Computed values

At the MS2 level, Sr3CaO8 (P2) (remark: doubtful: it includes the strain energy of another functional's geometry) shows a mixing energy relative to SrO$_2$ and CaO$_2$ in the C2/c structure of 12.22 meV per atom.